DFT results

With PBE0-D3(BJ)/SMD//B3LYP-D4 with 12 explicit outer waters, we obtain for the aqueous equilibrium [Al(C2H7O7P2)(H2O)4]²⁺ + H2O ⇌ [Al(C2H6O7P2)(H2O)5]⁺ + H⁺ (ligand, in any protonation state: 1-hydroxyethane-1,1-diphosphonate) (remark: the same calculation in ωB97M-V/SMD missed its lab check; the method's mean absolute error on like measurements is 2.2 log units) a pKa at 25 °C of 0.4.
Calculations on [WO2Cl2(OH)(H2O)]⁻ = [WO2Cl2(OH)2]²⁻ + H⁺ (aqueous) with r²SCAN-D4/SMD//B3LYP-D4 with no outer waters and a literature proton hydration energy (remark: the same calculation in ωB97M-V/SMD missed its lab check; the method's mean absolute error on like measurements is 4.0 log units) yield a pKa at 25 °C of 4.6.